crystal & symmetry & system & theory & result \\
\hline
Rb2S3 & Cmc2_1 & at 300 K & r2SCAN+rVV10 & ω at 50% κ_ph accumulation (100 nm grains) 35 cm-1; ω at 90% κ_ph accumulation (100 nm grains) 75 cm-1 \\
ordered NiGe0.75Si0.25 & P2_1/m & - & r2SCAN meta-GGA & √⟨u²⟩ per Cartesian component for Ni at 298 K 0.073 Å; √⟨u²⟩ per Cartesian component for Ge at 298 K 0.072 Å; √⟨u²⟩ per Cartesian component for Si at 298 K 0.075 Å \\
BiIn2Se4 & P4/nnc & at 600 K & r2SCAN+rVV10 & cubic-to-harmonic force ratio in percent at classical thermal displacements 27; percentage share of four-phonon interactions in the scattering of heat-conducting phonons 17; percentage contribution of tunneling to thermal conductivity 17 \\
KFe2As2 & I4/mmm & - & r2SCAN meta-GGA & hull distance 0.0 meV per atom; cohesion energy 3.58 eV atom⁻¹; calculated density 4.62 g cm⁻³ \\